Computed values

Compound; Space group; Functional; Largest lasting moment of a d shell in the paramagnet [μB]; Largest instantaneous moment of a d shell [μB]; Mass enhancement of the quasiparticles
PdCuPO; P4/nmm, #129; PBEsol+DMFT; 0.383; 0.863; 1.819
FeSnSi; I4/mmm, #139; PBEsol+DMFT; 0.514; 1.722; 1.696
Y3NiGa3Si2; P-62m, #189; PBEsol+DMFT; 0.094; 1.018; 1.088
TiNb2CN2; I4/mmm, #139; PBEsol+DMFT; 0.071; 1.609; 1.109